DFT results

crystal	case	theory	remark	result
non-crystalline Si3N4 with 4.3 surface NH2 and 4.3 surface NH per square nanometer	reaction N-H* + MoCl5 → N-MoCl4* + HCl at a full inhibitor layer of dichlorodimethylsilane (bound by SiMe2Cl2 + H* → SiC2H6Cl* + HCl; 2.6 per nm²), simulation cell cross-section 1.16 nm²	HSE06-D3(BJ)//r2SCAN+rVV10	not checked against measurements; from a constrained structure, not a true saddle; its edge-sharing tetrahedra may be unusually reactive; its electronic state is in doubt; one patch of a glass that a learned potential made; the slab has a lower form	activation barrier from the adsorbed state 0.48 eV
amorphous SiO2 with 1.4 free OH per nm²	etch step (*O)2SiF2 + HF(g) → (*O)SiF3 + *OH (HF breaking the Si-O back bond; once the site has reacted with 1 HF), at the Si that starts bonded to F at 1.58, F at 1.58, O at 1.59 and O at 1.60 Å, whose 1.60 Å bond breaks, 1.45 nm² cell	HSE06-D3(BJ)//r2SCAN+rVV10 with a CCSD(T) cluster correction	r2SCAN+rVV10 missed its lab check on barriers; one patch of a glass that a learned potential made; one site of one small amorphous model; the surface is metastable, as it has a lower form	activation energy from the adsorbed state 1.13 eV; relative TS energy (separated reactants = 0) 0.71 eV; reverse barrier 1.05 eV